DFT results

When A-gadolinia (under biaxial strain of -0.5% in the (0001) plane) is calculated with SevenNet-l3i5 (machine-learned potential), the strain energy per atom is 0.580 meV atom⁻¹ and the average in-plane stress (tensile positive) is -1.301 GPa.
When a sheet of BN (+2.4% uniaxial strain along a shortest lattice vector, other dimensions held) is calculated with PET-MAD-S 1.6 (machine-learned potential), the strain energy per atom is 12.21 meV atom⁻¹ and the 2D uniaxial stress σ (positive in tension) is 5.842 N/m.
When ordered Si$_{0.375}$Ge$_{0.625}$ [Cm] (+1.5% equibiaxial strain in (001), other strain components zero) is calculated with Tersoff (force field), the strain energy per atom is 5.992 meV atom⁻¹ and the average in-plane stress (tensile positive) is 2.867 GPa.
When Ba2AgSb [Fm-3m] (+1% biaxial strain in the (110) plane, other dimensions held) is calculated with PBE+D3(BJ), the strain energy per atom is 1.625 meV atom⁻¹ and the average in-plane stress (tensile positive) is 0.723 GPa.
When Mg$_{2}$AsI [R3m] (uniaxially strained by +3% along [11$\bar{2}$0]) is calculated with DFT-PBEsol, the strain energy per atom is 2.920 meV atom⁻¹ and the σ$_{uniaxial}$ (tensile > 0) is 0.992 GPa.
When HfPbS$_{3}$ [Pnma] (uniaxially strained by -1.5% along [010]) is calculated with DFT-PBEsol, the strain energy per atom is 1.721 meV atom⁻¹ and the σ$_{uniaxial}$ (tensile > 0) is -1.579 GPa.
We ran DFT-PBEsol on TaBiBa$_{2}$O$_{6}$ [R$\bar{3}$] (under biaxial strain of -2% in the (0001) plane) and found that its strain energy per atom is 9.039 meV atom⁻¹ and its average in-plane stress (tensile positive) is -4.567 GPa.
When SnGeSi$_{2}$O$_{8}$ [Imm2] (+2% equibiaxial strain in (010), other strain components zero) is calculated with SevenNet-0 (machine-learned potential), the strain energy per atom is 15.02 meV atom⁻¹ and the average in-plane stress (tensile positive) is 11.94 GPa.
We ran CHGNet 0.3.0 (machine-learned potential) on thortveitite-type indium disilicate (+2% equibiaxial strain in (001), other strain components zero) and found that its strain energy per atom is 8.791 meV atom⁻¹ and its average in-plane stress (tensile positive) is 5.378 GPa.
When manganese(II) sulfide (MnS) [I$\bar{4}$m2] (under biaxial strain of +2% in the (001) plane) is calculated with PET-OMat-S (machine-learned potential) (remark: doubtful), the strain energy per atom is 2.811 meV atom⁻¹ and the average in-plane stress (tensile positive) is 0.957 GPa.
When Ge2Sb2S5 [Cm] (+1.6% uniaxial strain along [001]) is calculated with DFT-r2SCAN (remark: doubtful: the cells may differ in a second way, such as a distortion that only some of them made, so their differences needn't come from the stated change), the strain energy per atom is -0.119 meV atom⁻¹ and the σ$_{uniaxial}$ (tensile > 0) is -0.723 GPa.
When AlGaIn2Sb4 [Pmm2, orthorhombic] (-3% uniaxial strain parallel to [010]) is calculated with DFT-r2SCAN, the strain energy per atom is 6.924 meV atom⁻¹ and the σ$_{uniaxial}$ (tensile > 0) is -2.322 GPa.
We ran DFT-PBE on berlinite AlPO4 [P3121] (-2% biaxial strain in the (0001) plane) and found that its strain energy per atom is 2.776 meV atom⁻¹ and its average in-plane stress (tensile positive) is -1.451 GPa.
We ran MACE-MPA-0+D3(BJ) (machine-learned potential) on Sn$_{2}$Cs$_{2}$Br$_{3}$I$_{3}$ [Pmmm] (under biaxial strain of -1.5% in the (001) plane) and found that its strain energy per atom is 3.324 meV atom⁻¹ and its average in-plane stress (tensile positive) is -0.848 GPa.
We ran PET-MAD-S 1.6 (machine-learned potential) on Pb$_{4}$CuSe$_{4}$S$_{4}$ [R3m] (under biaxial strain of +1.2% in the (0001) plane) and found that its strain energy per atom is 1.654 meV atom⁻¹ and its average in-plane stress (tensile positive) is 0.810 GPa.
When Sc3GaN4 [R-3m] (+2.25% uniaxial strain along [11-20], other dimensions held) is calculated with DFT-PBEsol, the strain energy per atom is 6.570 meV atom⁻¹ and the σ$_{uniaxial}$ (tensile > 0) is 8.783 GPa.